[harmonic transition-state theory on optB88-vdW//rev-vdW-DF2] reaction AlI3* → AlI2* + I* on Al-terminated θ-CuAl2(001) precovered with 2.2 acac per nm², 1.83 nm² cell, acac: acetylacetonate (remark: the same calculation in rev-vdW-DF2 missed its lab check on clean surfaces' barriers; the layer has a lower arrangement that the search missed; the surface itself rearranges; the layer rearranges into a higher form than its reference, and a lower one may exist; may be too fast, as any rise to the separated fragments isn't counted): log10 of the reactive sticking probability at 300 °C, assuming no blocking by the layer = 0.0
[hybrid DFT (HSE06)] HfSiO4 (I41/amd), Sb on Hf's site, charge 0, spin 1/2, about D2d symmetry, nucleus: Si with 4 O at 1.62 Å, 3.01 Å from the atom with the most spin, mean of 2 alike (remark: this charge is never the stable one; the isotropic part lacks core polarization): weakest principal silicon-29 hyperfine coupling = 2.81 MHz, intermediate-magnitude principal value of the ²⁹Si hyperfine tensor = 4.61 MHz, largest-magnitude principal component of A(²⁹Si) = 4.86 MHz
[ωB97M-V/SMD//B3LYP-D4 with no outer waters] aqueous complex formation ([Au(CH3N5)(OH)(H2O)2]^2+ + CH2N5^- = [Au(CH3N5)2(OH)2]^+ + H2O), ligand, in any protonation state: 5-aminotetrazolate (remark: this method missed its lab check; the method's mean absolute error on like measurements is 9.3 log units): common logarithm of the equilibrium binding constant at 25 °C = 24.7, standard reaction free energy ΔG° at 25 °C = -141.0 kJ/mol
[DFT (r2SCAN)] A-lanthana, Ni substitutional on La (Ni_La), total magnetic moment 3 μB for q = 0 and 2 μB for q = -1 (remark: the carrier changes its orbital on the way; the host also self-traps holes; such barriers missed their lab check, and real ones can be far lower): Marcus hole-capture barrier, q = -1 = 0.02 eV
[r2SCAN + Landauer transport] (41-52) twin GB in TaN (WC prototype) (remark: this method missed its lab check on pure metals' clean boundaries; a lower structure may exist; sensitive to the cell, as the crystal has few channels): specific resistance = 91.5 fΩ m², electron reflection coefficient R (mean) = 75.5 %, area-normalised Landauer conductance, G/A = 0.008246 ×10¹⁵ S/m²
[HSE06 (relaxed in HSE06)] V_O filled by one H in amorphous In-Si-O, In:Si = 5:1, site-averaged, Fermi level at the conduction band minimum (n-type limit), ½O2 and ½H2 references (remark: a learned potential made the glass; not checked against measurements): defect formation energy E^f[X^q] for q = +1 = 2.97 eV
[DFT (r2SCAN)] orthorhombic silicon carbodiimide nitride (Aea2, #41), Li substitutional on C (Li_C) (remark: a lower state may be missing; this charge state isn't settled): local magnetic moment on the Li atom in charge state -2, within its PAW sphere = 0.00 Bohr magnetons
[HSE06+D3(BJ)//r2SCAN+rVV10] 6-atom zinc nucleus on the clean GaN(10-10) surface, no reaction with the surface (remark: the same calculation in r2SCAN+rVV10 missed its lab check; a larger cell may hold a lower, longer shape): energy difference between heaped or upright and flat-lying structures (former minus latter) = 0.47 eV
[r2SCAN+rVV10] (001)-oriented polar orthorhombic ZrO2 (space group Pca2_1) between short-circuited titanium-terminated TiN(111) electrodes, 8 cation planes thick, rock-salt TiN strained to fit the film, abrupt single-domain model, polarization counted from cubic fluorite, with 1/2 O removed and 1/2 F added for each outermost cation at its top interface, polarized away from the top interface (remark: not checked against measurements; a band edge is near the Fermi level in r2SCAN+rVV10, so carriers may spill into the film; electrons in the film probably pin an interface's barrier; a band edge is near the Fermi level in r2SCAN+rVV10, so carriers may spill into the film in the reference capacitor; electrons in the film probably pin an interface's barrier in the reference capacitor): top-interface n-type SBH change from its stoichiometric value = -0.07 eV
[DFT-PBEsol] RhAl (CsCl prototype), Σ3 (112)[1-10] symmetric tilt grain boundary, Zr on Al site, solute coverage of one atom per 0.87 nm² (remark: not checked against measurements): effect of solute on work of separation, per solute atom, Rice-Wang (positive = cohesion-enhancing, negative = embrittling), ground-state solute site on either fracture surface = -0.13 eV
[DD-r2SCAN] diamond-cubic Ge (Fd-3m), C on Ge's site next to P on Ge's site, net spin 1 μB at charge 0 and 0 μB at charge -1 (remark: the pair isn't bound at some charges; from an extrapolated curve; such barriers missed their lab check, and real ones can be far lower): ΔEb for electron capture, q = 0 (classical, from potential energy curves along the configuration coordinate) = 0.00 eV, classical hole capture barrier at charge -1 from the configuration coordinate diagram = 0.48 eV
[harmonic transition-state theory on r2SCAN+rVV10//rev-vdW-DF2] Ir(acac)(CO)2* → Ir(CH3C(O)CC(CH3)O)(CO)2* + H* on Ir(211) with 4.4 preadsorbed Al atoms per nm², 1.82 nm² cell, acac: acetylacetonate (remark: the same calculation in rev-vdW-DF2 missed its lab check on clean surfaces' barriers; an adsorbed state may be short-lived; only an estimate, as no saddle converged; may be too fast, as any rise to the separated fragments isn't counted): base-10 logarithm of the forward reaction rate constant in s⁻¹ at 200 °C = 11.4, base-10 logarithm of the forward reaction rate constant in s⁻¹ at 300 °C = 11.1, base-10 logarithm of the forward reaction rate constant in s⁻¹ at 400 °C = 11.0